{"formula": "gaseous GaMe2(CO)", "case": "name: carbonyldimethylgallium", "xc": "ωB97M-V//ωB97X-D3(BJ)", "remark": "not checked against measurements", "adiabatic ionisation energy [eV]": 5.81}
{"formula": "decomposition of adsorbed Zn(C2H5)F to adsorbed ZnF and adsorbed C2H5 on the Mo(110) surface", "xc": "harmonic transition-state theory on RPBE//rev-vdW-DF2", "log10 of the forward rate constant in s⁻¹ at 200 °C": 12.1, "log10 of the forward rate constant in s⁻¹ at 300 °C": 12.2, "log10 of the forward rate constant in s⁻¹ at 400 °C": 12.2, "common logarithm of the rate constant of the back reaction in s⁻¹ per site, at 300 °C and unit coverages": 4.5, "log10 of the reactive uptake coefficient per gas-surface collision at T = 300 °C": -0.6}
{"formula": "amorphous In-Zn oxide (In:Zn = 1:3)", "case": "metal atom (of those within 4 Å) whose 1s level changes most at interstitial H (charge +1)", "xc": "HSE06 ΔSCF on r2SCAN geometries", "remark": "not checked against measurements; a learned potential made the glass; some sites include a lasting rearrangement of the glass", "1σ spread of the Zn 2p core-level binding-energy shift over 15 sites where that atom is Zn [eV]": 0.35}
{"formula": "amorphous phase of In-Ga-Zn-O with 1:2:1 cation stoichiometry", "case": "Ga atom (bonded to 4 O; 3.79 Å from the defect) at interstitial H (charge -1; as H on metal; nearest metals In at 1.8 Å, In at 2.6 Å, In at 3.2 Å, In at 3.4 Å and Ga at 3.4 Å)", "xc": "LAK on r2SCAN geometries", "remark": "such values missed their lab check; a learned potential made the glass; usually not the lowest form at this charge; the sign means little, as η is near 1", "quadrupole interaction constant C_Q of the ⁷¹Ga nucleus [MHz]": -6.1}
{"formula": "wurtzite AlN with In on 33.3% of the cation sites", "case": "(0001) film at +2% biaxial strain, one quasi-random Al32In16N48 cell, single domain", "xc": "DFT-PBEsol", "remark": "not checked against measurements", "elastic constant C11 [GPa]": 281, "elastic constant C12 [GPa]": 101, "elastic constant C13 [GPa]": 97, "elastic constant C33 [GPa]": 271, "elastic constant C44 [GPa]": 87}
{"formula": "(100) face of ZnCl2 in the δ phase", "case": "reaction Zn* + Cl* + CH3OH(g) → Zn(OCH3)* + HCl(g) at a top Zn atom (originally bonded to 4 Cl), 1.82 nm² slab cell", "xc": "ωB97M-V//r2SCAN+rVV10", "remark": "not checked against measurements", "reaction energy of ligand uptake [eV]": 0.58}
{"formula": "O2(ads) → 2 O(ads) on Ir(211)", "xc": "harmonic transition-state theory on optB88-vdW//rev-vdW-DF2", "remark": "the same calculation in rev-vdW-DF2 missed its lab check on barriers; it probably has a faster way to split", "log10 of the forward rate constant in s⁻¹ at 200 °C": 13.0, "log10 of the forward rate constant in s⁻¹ at 300 °C": 13.1, "log10 of the forward rate constant in s⁻¹ at 400 °C": 13.1, "common logarithm of the rate constant of the back reaction in s⁻¹ per site, at 300 °C and unit coverages": -10.5, "log10 of the reactive uptake coefficient per gas-surface collision at T = 300 °C": 0.0}
{"formula": "rock salt GaN with Yb on 25% of the cation sites", "case": "stress-free, one quasi-random Ga36Yb12N48 cell", "xc": "DFT-PBEsol", "remark": "not checked against measurements", "cell length a [Å]": 4.409}
{"formula": "an O vacancy with 2 N in place of 2 O beside it near the interface of amorphous Al2O3 on bixbyite In2O3(001)", "case": "0.0 Å into the bixbyite In2O3 from interface 1", "xc": "hybrid DFT (HSE06)", "remark": "one site in one model; shallow levels aren't counted; includes a wider rearrangement of the stack", "stable net charge for EF anywhere between Ev and Ec of bixbyite In2O3 [e]": 4}
{"formula": "adsorbed CHNH on Al-terminated θ-CuAl2(001)", "xc": "RPBE//rev-vdW-DF2", "remark": "the same calculation in rev-vdW-DF2 missed its lab check", "energy of formation from CH4(g), NH3(g) and H2(g) [eV]": 1.44}
{"formula": "gas-phase dissociative electron attachment e⁻ + Hf(NMe2)(OMe) → Hf(NMe2) + OCH3⁻", "xc": "B2GP-PLYP-D3(BJ)//ωB97X-D3(BJ)", "remark": "not checked against measurements", "0 K thermochemical limit for the reaction [eV]": 3.76}
{"formula": "rhodium aluminide", "sg": "Pm-3m, no. 221", "case": "antisite disorder, degree of long-range order η = 0.75, 1 for perfect order, 0 for a random alloy", "xc": "r2SCAN on PBEsol geometries", "approximate percentage of the projected density of states at EF on Rh atoms [%]": 96, "approximate percentage of the projected density of states at EF on Al atoms [%]": 4}
{"formula": "dissociative electron attachment to gas-phase VCl3I yielding I⁻ and VCl3", "xc": "CCSD(T)//ωB97X-D3(BJ)", "remark": "not checked against measurements; some of this molecule's thresholds have a large triples correction", "0 K thermochemical limit for the reaction [eV]": -1.08}
{"formula": "SrF2(111) slab", "case": "reaction Sr* + 2 F* + H(Me2amd)(g) → Sr vacancy + SrF(Me2amd)(g) + HF(g) (Me2amd = N,N'-dimethylacetamidinate) at a top Sr atom (originally bonded to 7 F), 1.29 nm² slab cell", "xc": "ωB97M-V//r2SCAN+rVV10", "remark": "r2SCAN+rVV10 missed its lab check on which materials etch", "overall energy of reaction per atom etched [eV]": 7.24}
{"formula": "H loss from adsorbed Mo(NH)F4 to give MoNF4* and H* on β-Mo2N(001) with Mo/N termination", "xc": "RPBE//rev-vdW-DF2", "barrier height from the adsorbed reactant to the transition state [eV]": 1.33}
{"formula": "one Hf atom on free-standing pristine monolayer 1T-ZrS2", "case": "where it lands", "xc": "r2SCAN+rVV10", "remark": "this method missed its lab check", "distance from the sheet's mid-plane [Å]": 2.44}